DFT results

- Fe2AuPdNi4 intermetallic in P4/mmm, no. 123: HSE03 DOS near EF (about ±0.2 eV) 0.295 states/eV per atom, spin polarization near EF -43.13 %, largest atomic spin magnetic moment 3.558 Bohr magnetons
- BeMn4Se3Te2 in Imm2, no. 44: SevenNet-l3i5 (machine-learned potential) (remark: not the ground state) minimum optical phonon frequency ω_min at the Γ point (imaginary modes negative) 20.22 cm⁻¹
- Cu2As2SeS in Pc, no. 7: SevenNet-l3i5 (machine-learned potential) (remark: doubtful: it includes the strain energy of another functional's geometry) ΔEf -0.05 eV per atom
- Na2MnSiSe4 in P-4, no. 81: evGW0@r2SCAN calculated band-gap energy 3.34 eV
- TiMnCo2 intermetallic in P4/mmm, no. 123: PBEsol+DMFT maximum PM-phase persistent d-shell moment 3.271 Bohr magnetons, largest equal-time local magnetic moment of any d shell 3.484 Bohr magnetons
- NaAg2PCl6 in R3, no. 146: Hartree-Fock calculated Eg^dir 10.73 eV
- VAu intermetallic in P4/mmm, no. 123, under uniaxial strain of -3% in the [001] direction: PBEsol+SOC DOS near EF (about ±0.2 eV) 1.380 states/eV per atom, mean Fermi velocity ⟨vF⟩ 3.091 10⁵ m/s
- elpasolite Cs2KCoF6: SCAN DOS near EF (about ±0.2 eV) 0.832 states/eV per atom, spin polarization near EF -100 %, largest atomic spin magnetic moment 3.221 Bohr magnetons
- InSiGe2C3N in Pm, on the lattice of GaSiGe2C3N: r2SCAN calculated Eg^dir 3.214 eV
- VCo intermetallic in Pm-3m, no. 221, under uniaxial strain of -1.5% in the [111] direction: PET-OMat-S (machine-learned potential) V/N 12.1 A^3/atom
- Sn5Ge2C3 in R3m, no. 160: r2SCAN volumetric mass density 6.014 g/cc, average nearest-neighbor distance 2.180 Å, lattice parameter along the a axis 3.573 Å, cell length c 58.06 Å, mean distance d_avg of the 4 nearest atoms from the C site 2.097 Å
- ZrRuSi4C6 in Pmm2, no. 25: mTASK DOS near EF (about ±0.4 eV) 0.198 states/eV per atom
- copper gallium sulfide CuGa2S4 in P-3m1, no. 164: rVV10 volumetric mass density 3.847 g/cc, average nearest-neighbor distance 2.315 Å, lattice parameter along the a axis 3.678 Å, cell length c 12.20 Å, mean distance d_avg of the 6 nearest atoms from the Cu site 2.461 Å
- Ni2RhAl4 intermetallic in R-3m, no. 166, fixed Ir2RhAl4 cell: r2SCAN DOS near EF (about ±0.2 eV) 0.242 states/eV per atom
- Sr2PtAuGa12 intermetallic in I4/mmm, no. 139: PBEsol bulk modulus B 73 GPa
- C6H6In2F2O4 in P-1, no. 2: AK13 (remark: doubtful) directionally averaged hole effective mass (harmonic mean) 4.899 mₑ
- Nb5Ir7 intermetallic in Pmm2, no. 25, under uniaxial strain of +1.2% in the [010] direction: r2SCAN V/N 15.7 A^3/atom
- cobalt tungsten fluoride CoWF6 in R-3, no. 148: HSE06 largest atomic spin magnetic moment 2.771 Bohr magnetons
- GdCoPb5 intermetallic in P4/mmm, no. 123, fixed GdCoIn5 cell: PBEsol average nearest-neighbor distance 2.832 Å, mean radius of the first coordination shell around the lead site 3.098 Å
- WMoCo6 intermetallic in P-6m2, no. 187: MACE-MPA-0 (machine-learned potential) (remark: without LO-TO splitting) ω_max(Γ) 251 cm⁻¹
- gallium aluminum arsenide Ga4AlAs5 in I-4, no. 82: r2SCAN (remark: without LO-TO splitting) ω_max(Γ) 352 cm⁻¹
- iridium tin telluride IrSnTe4 in C2/m, no. 12: r2SCAN lattice parameter along the a axis 13.39 Å, cell length b 4.094 Å, cell length c 7.236 Å, volumetric mass density 7.938 g/cc, average nearest-neighbor distance 2.721 Å
- C6H4BrNO in P2_1/c, no. 14, 4 GPa: HSE06+D3 calculated Eg^dir 3.892 eV, directionally averaged hole effective mass (harmonic mean) 2.837 mₑ
- molybdenum tungsten nitride MoWN4 in P-6m2, no. 187, biaxial ε∥ = +1%, (11-20) plane: HSE06 V/N 9.5 A^3/atom